Computed values

trifluoroacetylacetone (enol) adsorbed on α-cristobalite SiO2(101) with 2.4 OSiMe3 and 2.4 OH per nm², coverage 0.61 per nm², reacted: C6H8O2F3 (with CH3 from the surface, on Si), 1 O-H bond opened and 1 O-H bond formed | rev-vdW-DF2//r2SCAN+rVV10 (remark: not checked against measurements; one of several forms of this termination; other products may be lower) | reactive adsorption energy E_ads vs. gas-phase adsorbate (more negative = stronger binding) -1.36 eV
Si(100)-(2×1) with one OH and one H on each dimer (OH all on the same side of the row) and adsorbed HBr, coverage 0.85 per nm², reacted: split into Br (unbound) and H (on O), 1 Br-H bond opened | HSE06-D3//r2SCAN+rVV10 (remark: not checked against measurements; other products may be lower) | reactive adsorption energy E_ads vs. gas-phase adsorbate (more negative = stronger binding) -0.57 eV